When an O atom (neighbours Zn at 1.99 Å (which has 3 O), Zn at 2.00 Å (4 O), Zn at 2.01 Å (5 O), In at 2.27 Å (5 O); 2.97 Å from the defect) at an O vacancy holding one H (charge -1; as H on metal; the missing O was bonded to 1 In, 1 Ga and 1 Zn; nearest metals Ga at 1.9 Å, Zn at 1.9 Å, In at 2.2 Å, In at 3.5 Å and Ga at 3.5 Å) in a-In–Ga–Zn–O with cation ratio In:Ga:Zn = 2:1:2 is calculated with r²SCAN (remark: not checked against measurements; a learned potential made the glass; it may ionize in a larger cell; metals trap two of the electrons, and in HSE06 such forms are almost never as stable as charge +1; without the cell's charged background, about 0.2 eV higher per unit of positive charge; with the core hole its sign may differ), the O 1s binding energy shift in the initial-state approximation, relative to the O mean in the pristine film is 0.02 eV and the initial-state chemical shift of the O 1s XPS binding energy from the same atom's defect-free value is 0.44 eV.

When perovskite BaTiO3 with 1 Sn for Ti in 8 formula units (stress-free, space group R3m) is calculated with r2SCAN+rVV10 (remark: not checked against measurements), the fractional contribution of oxygen to the valence band edge is 0.99, the Ti contribution to the conduction band minimum is 0.88 and the O contribution to the conduction band minimum is 0.10.

We ran PW6B95-D3(BJ)//ωB97X-D3(BJ) on the gas-phase ligand exchange Pt(CH3)3Cp + AlH3 → PtH(CH3)2Cp + AlH2(CH3) (remark: not checked against measurements) and found that its enthalpy of the singlet transition state for step 2 of 2 relative to the separated reactants at 298 K is -28.1 kJ/mol.

When the gas-phase electron-impact dissociative ionization GeCl2(NH2) + e⁻ → NH2⁺ + GeCl2 + 2e⁻ is calculated with CCSD(T)//ωB97X-D3(BJ) (remark: not checked against measurements), the 0 K thermochemical threshold energy is 12.75 eV.

We ran HSE06 at r2SCAN's lattice on the complex formed by a substitutional C impurity at the O site and a substitutional S impurity at the O site in monoclinic hafnia (P2_1/c, #14) (charge +4, at a 3-fold site of O, C1 symmetry, local vibrational mode: the 3rd highest of 3) (remark: its lab check passed, but had no case like this; may lie within the host's longitudinal optical band) and found that its vibrational frequency in the harmonic approximation is 866 cm^-1.

We ran r2SCAN+rVV10//rev-vdW-DF2 on the surface dissociation step Ti(CH3)(NH2)Cl3* + * → Ti(CH3)(NH)Cl3* + H* on N/Ti-terminated TiN(100) (remark: this method puts whole depositions too far uphill) and found that its ΔE_rxn (species adsorbed separately) is 0.77 eV.

When Mg-substituted wurtzite ZnS (8.33% cation-site substitution) (zero stress, one Zn44Mg4S48 special quasirandom structure (SQS), single-domain) is calculated with LDA (remark: not checked against measurements), the piezoelectric stress constant e33 is 0.24 C m⁻², the piezoelectric stress constant e31 is -0.18 C m⁻², the piezoelectric stress constant e15 is -0.12 C m⁻² and the e31,f is -0.26 C m⁻².

When polar orthorhombic (Pca21) Hf0.5Zr0.5O2 with La on 6.25% of the cation sites and compensating vacancies on 1.56% of the O sites ((111) film at -1% biaxial strain, one quasi-random Hf15Zr15La2O63 cell, uniform polarization reversal with the polar and spacer layers swapping roles) is calculated with LDA (remark: not checked against measurements), the polarization reversal barrier is 46.2 meV per formula unit, the energy of the switched state referenced to the as-built state, dopants staying on the same sites is 31.5 meV per formula unit and the c-axis spontaneous polarization, half the polarization change on switching is 50.8 μC/cm2.

When the complex formed by a substitutional C impurity at the O site and a substitutional Ga impurity at the Si site in α-quartz silica (charge 0, spin 1/2, about C1 symmetry, nucleus: Ga with 2 O at 1.75 to 1.77 Å and 1 C at 1.89 Å, part of the defect, 1.89 Å from the atom with the most spin) is calculated with DD-PBE0 on HSE06 geometries, the nuclear quadrupole coupling constant (NQCC) of gallium-69 is 118 MHz and the Voronoi atomic spin population ρ is 0.004 electrons.

We ran transition-state theory on rev-vdW-DF2//r2SCAN+rVV10 on the reaction SiMe2(tBu)(NMe2) → C8H20NSi* + H* (by C-H scission; SiMe2(tBu)(NMe2) = (tert-butyl)(dimethylamino)dimethylsilane) on bare Cu(111) slab (0.88 nm² supercell, gas pressure 10 Pa) (remark: this method missed its lab check on sticking probabilities; assumes that the H is carried off) and found that its lg(r_net / s⁻¹) per site, competing pathways excluded, T = 150 °C is -3.5, its lg(r_net / s⁻¹) per site, competing pathways excluded, T = 250 °C is -3.2, its lg(r_net / s⁻¹) per site, competing pathways excluded, T = 350 °C is -3.0 and its lg(r_net / s⁻¹) per site, competing pathways excluded, T = 450 °C is -2.7.

We ran RPBE//r2SCAN+rVV10 on the reaction RuO4 → RuO3* + O* (dissociative adsorption) on unpassivated Pt(111) surface (in-plane supercell area 1.07 nm²) (remark: r2SCAN+rVV10 missed its lab check on barriers; its electronic state is in doubt) and found that its ETS − E(separated reactants) is 0.40 eV and its Ea,rev is 0.48 eV.

We ran r2SCAN-D4//PBE0-D3(BJ) on the gas-phase reaction CH3CH2OH → CH3CHOH + H (remark: not checked against measurements) and found that its ΔH_rxn at 298 K is 370.7 kJ/mol.